Calculated properties

monoclinic hafnium(IV) oxide, Ba_Hf-Nb_Hf associate, charge -1, atom: Nb with 7 O at 1.87 to 2.37 Å, part of the defect
functional: r2SCAN
Nb Bader charge q (ground state): 2.79 e

titanium carbosilicide (P63/mmc), Nb hopping between interstitial positions
functional: r2SCAN
Bader atomic charge of niobium in the transition-state configuration: -0.09 e
μ(Nb) at the transition state: 0 μB
relaxation volume at the saddle point: 15.5 Å3
minimum Nb-Si distance at the transition state: 2.43 angstrom
minimum Nb-Ti distance at the transition state: 2.44 angstrom

dinickel silicide (Pnma), Nb_Ni, most stable of the symmetry-inequivalent sites
functional: r2SCAN
Bader charge on Nb: 1.09 e
atomic magnetic moment of niobium: 0 μB
trace of the relaxation volume tensor: 10.8 Å3
minimum Nb-Si distance: 2.51 angstrom
minimum Nb-Ni distance: 2.62 angstrom

TiTaN2 (I41/amd), Nb_Ti, chemically ordered alloy
functional: r2SCAN
Bader charge on Nb: 1.58 e
atomic magnetic moment of niobium: 0 μB
trace of the relaxation volume tensor: 4.1 Å3
minimum Nb-N distance: 2.22 angstrom
minimum Nb-Ta distance: 2.86 angstrom

one Nb atom on free-standing monolayer 1T-HfS2 with one S vacancy in the upper face, where it lands from below
functional: r2SCAN+rVV10
Bader charge on the Nb atom: 0.77 e
minimum Nb–S distance: 2.37 angstrom
minimum Nb–Hf distance: 2.94 angstrom

baddeleyite (zirconium(IV) oxide), Nb_Zr-Sc_Zr associate, charge 0, atom: Nb with 7 O at 1.88 to 2.31 Å, part of the defect
functional: r2SCAN
Nb Bader charge q (ground state): 2.81 e